Calculated properties

An O atom (bonded to 2 Si at 1.63 to 1.64 Å with an angle of 158°; 2.6 Å from the defect's centre; 0.1 Å into the Si from the Si/SiO2 interface at the channel's upper face) at interstitial H (charge 0; spin moment 1 μB; 0.2 Å into the Si from the Si/SiO2 interface at the channel's upper face) in a stack of HfO₂/SiO₂ gate stack on Si(001) was studied in DFT-HSE06 (remark: one small model of the interface), where its net charge on O from ground-state IAO population analysis equals -0.90 e.

Within DFT-HSE06, an O atom (bonded to 2 Si at 1.60 Å with an angle of 149°; 5.2 Å into the amorphous SiO2 from the interface) in a stack of SiO2 on Si(001) under 1.5% biaxial tension (remark: one small model of the interface) is found to have a net charge on O from ground-state IAO population analysis of -0.93 e.

Within DFT-HSE06, an O atom (bonded to 2 Zn at 2.03 to 2.08 Å and 2 In at 2.11 to 2.14 Å; 7.0 Å into the amorphous InGaZnO4 from the interface) in a stack of amorphous Al2O3 on amorphous InGaZnO4 (remark: one small model of the interface) is found to have a net charge on O from ground-state IAO population analysis of -1.05 e.

An O atom (bonded to 2 Hf at 1.92 to 1.94 Å with an angle of 154°; 0.6 Å into the monoclinic HfO2 from the interface) in a stack of monoclinic HfO2(001) on amorphous SiO2 was studied in DFT-HSE06 (remark: one small model of the interface), where its net charge on O from ground-state IAO population analysis equals -0.69 e.